Crystal  Symmetry  observed  Functional  Remark  Result
germanium(IV) oxide (GeO2)  No. 87  GeO2 (phase not stated): formation enthalpy -580 kJ/mol, or -2.004 eV/atom (298 K)  HSE06 hybrid DFT  -  formation energy -1.65 eV per atom
Sc2HfSe4  Cmmm  -  r²SCAN, for the best-conducting or the mean polarisation  above a zero of ε1 at 1.69 eV that is too damped to count  energy of the lowest plasmon for the best-conducting or the mean polarisation 10.96 eV
VZrCr2O6  No. 163  -  r2SCAN meta-GGA  -  formation energy -2.74 eV per atom
Ti4B2C2O  No. 187  -  r2SCAN meta-GGA  -  density 4.87 g/cm³; energy above competing phases 26 meV/atom; cohesive energy 6.91 eV/atom; states at Fermi level 0.18 per eV per atom
RhAlO3  No. 12  -  r2SCAN meta-GGA  -  shear modulus 79 GPa; Young's modulus 210 GPa
monoclinic erbium nickelate  -  -  r²SCAN+U  without scattering by spins  lattice thermal conductivity along a at 300 K by the Boltzmann equation in r2SCAN+U 6.22 W/(m K); lattice thermal conductivity along b at 300 K by the Boltzmann equation in r2SCAN+U 7.15 W/(m K); lattice thermal conductivity along c at 300 K by the Boltzmann equation in r2SCAN+U 6.72 W/(m K); lattice thermal conductivity in its best direction at 300 K by the Boltzmann equation in r2SCAN+U 7.15 W/(m K); mean lattice thermal conductivity with one isotope of each element at 300 K by the Boltzmann equation in r2SCAN+U 6.87 W/(m K)
RhPtSi  F-43m  -  r2SCAN meta-GGA  -  bulk modulus 233 GPa
Sn6Au5  No. 12  -  r2SCAN meta-GGA  -  net magnetic moment 0.00 μB per atom
Ni5Si2B  No. 140  -  r2SCAN meta-GGA  -  net magnetic moment 0.00 μB per atom
RhCrMgO4  No. 74  -  r²SCAN+U  -  bulk modulus 188 GPa
DyTaON2  Pna21  -  Meep, on r²SCAN with the gap of HSE06  -  wire-grid extinction ratio at 193 nm 34.5 dB; wire-grid transmittance at 193 nm 25 %
GaLiSiSe4  No. 82  -  r2SCAN meta-GGA  -  electronic permittivity by r2SCAN 5.83